1. Ru(PF3)2* → Ru(PF3)* + PF3* on Ru/Si-terminated RuSi(110) with the CsCl structure: r2SCAN+rVV10//rev-vdW-DF2 (remark: this method puts whole depositions too far uphill) reaction energy E_rxn, non-interacting separate adsorbates 0.34 eV
2. surface reaction CCHCC_ads → CHC_ads + C2_ads over Ru(10-15): r2SCAN+rVV10//rev-vdW-DF2 (remark: not checked against measurements) reaction energy E_rxn, non-interacting separate adsorbates -1.09 eV
3. the reaction cyclo[C(CHCH)CHCHCHCH]* + O* → cyclo[C(CHCH)CCHCHCH]* + OH* on Rh(211): RPBE//rev-vdW-DF2 (remark: not checked against measurements) reaction energy E_rxn, non-interacting separate adsorbates 0.15 eV
4. the reaction BH2OC(CH3)(CHC(CH3)(O))* → acac* + BH2* on Mo(110), acac: acetylacetonate: RPBE//rev-vdW-DF2 (remark: not checked against measurements) reaction energy E_rxn, non-interacting separate adsorbates -0.53 eV
5. dried amorphous SiO2, with strained, exposed Si and 1.4 free OH per nm², reaction Ru(tmm)(CO)3 → Ru(tmm)(CO)2* + CO (Ru(tmm)(CO)3 = tricarbonyl(trimethylenemethane)ruthenium) at a full inhibitor layer of aniline (bound by aniline → C6H6N* + H*; 1.4 per nm²), less one molecule per cell,, 1.45 nm² cell: HSE06-D3(BJ)//r2SCAN+rVV10 (remark: not checked against measurements; one patch of a glass that a learned potential made; the slab has a lower form) reaction energy before product desorption, relative to the separated reactants 0.34 eV, reaction energy to the fully separated products, referenced to the separated reactants 0.54 eV
6. reaction HMe-amd* → Me-amd* + H* on Ni-terminated δ-Ni2Si(100) (axes b < a < c), HMe-amd: N,N'-dimethylacetamidine, Me-amd: N,N'-dimethylacetamidinate: rev-vdW-DF2 (remark: not checked against measurements) reaction energy E_rxn, non-interacting separate adsorbates 0.08 eV
7. the reaction HCl* → Cl* + H* on Si-terminated IrSi(011) (axes b < a < c): optB88-vdW//rev-vdW-DF2 (remark: not checked against measurements) reaction energy E_rxn, non-interacting separate adsorbates -1.33 eV
8. surface reaction CH2C(ads) + O(ads) → CHC(ads) + OH(ads) on Ir(111): rev-vdW-DF2 (remark: not checked against measurements) reaction energy E_rxn, non-interacting separate adsorbates 0.92 eV
9. surface reaction CH3CH(CH3)NC(CH3)O(ads) + O(ads) → CH3C(CH3)NC(CH3)O(ads) + OH(ads) on Cu(111): r2SCAN+rVV10//rev-vdW-DF2 (remark: not checked against measurements) reaction energy E_rxn, non-interacting separate adsorbates 0.26 eV
10. amorphous HfO2 film surface with an areal OH density of 6.7/nm², reaction O-H* + HfCp(NMe2)3 → O-Hf(C5H5)(NMe2)2* + HNMe2 (HfCp(NMe2)3 = (cyclopentadienyl)tris(dimethylamido)hafnium) at a full inhibitor layer of ethanethiol (bound by EtSH + OH* → C2H5S* + H2O; 3.3 per nm²), less one molecule per cell,, in-plane cell area 1.19 nm²: HSE06-D3(BJ)//r2SCAN+rVV10 (remark: not checked against measurements; a spectator ligand has slipped on or left its metal; one patch of a glass that a learned potential made) reaction energy before product desorption, relative to the separated reactants -1.14 eV
11. dissociation of adsorbed SiH2F into SiH2* and F* on Si-terminated t-WSi2(112) (tetragonal): r2SCAN+rVV10//rev-vdW-DF2 (remark: not checked against measurements) reaction energy E_rxn, non-interacting separate adsorbates -0.66 eV
12. F atom transfer from adsorbed AlHF2 to the Al-terminated Al3Ta(110) surface, leaving AlHF*: optB88-vdW//rev-vdW-DF2 (remark: this method puts whole depositions too far uphill) reaction energy E_rxn, non-interacting separate adsorbates 0.76 eV
13. decomposition of adsorbed Al(Me-amd)I to adsorbed Al(Me-amd) and adsorbed I on Al3Sc(111) terminated by both Al and Sc, Me-amd: N,N'-dimethylacetamidinate: optB88-vdW//rev-vdW-DF2 (remark: this method puts whole depositions too far uphill) reaction energy E_rxn, non-interacting separate adsorbates 0.08 eV
14. SiH2N(CH3)2* → SiHN(CH3)2* + H* on the Si-terminated C54-TiSi2(111) surface: rev-vdW-DF2 (remark: not checked against measurements) reaction energy E_rxn, non-interacting separate adsorbates 0.18 eV
15. the reaction SiCl3CH3* → CH3* + SiCl3* on Si-terminated tetragonal MoSi2(112): r2SCAN+rVV10//rev-vdW-DF2 (remark: not checked against measurements) reaction energy E_rxn, non-interacting separate adsorbates -1.18 eV
16. H-terminated Si(100)-(2×1), one H per surface dimer atom, reaction butanal → C4H8O(H)* (in which the surface's Si-H bond parts, with what it took from the surface in brackets), in-plane cell area 1.18 nm²: r2SCAN+rVV10 (remark: not checked against measurements) adsorbed-product state energy with respect to the isolated reactants (with annealing of the surface) -1.91 eV